DFT results

Within r2SCAN+rVV10, the band of the Ge-O stretch of OH bonded to Ge (one mode per cell) at the reacting site before the step Ge-O-H* + HfCl4 → Ge-O-HfCl3* + HCl (earlier: GeCl4 binds at O-H and loses Cl as HCl, then H2O replaces the grafted group's Cl with OH, releasing HCl (three times)) on α-cristobalite SiO2(101) with 4.9 single silanols per nm² (1.6 nm² cell) is found to have an average length of the stretching bonds of 1.759 Å and a Cartesian force constant of the bonded pair projected onto the bond axis of 22.2 eV/Å².